Computed values

[RPBE on r2SCAN+rVV10 geometries] short-circuited TiN(111)/wz-Al0.67Sc0.33N(0001)/TiN(111) heterostructure with each electrode terminated by its Ti plane, 8 cation planes thick, ordered alloy with zigzag chains of the rarer cation, rock-salt TiN strained to fit the film, abrupt single-domain model, polarized from bottom to top, with one added N atom in the layer of cation plane 6 from the bottom, one per 55 Å², neutral cell (remark: not checked against measurements; the electrode is strained by up to 5.6%): incorporation energy of the added N relative to N2 at 0 K, uncorrected = 3.27 eV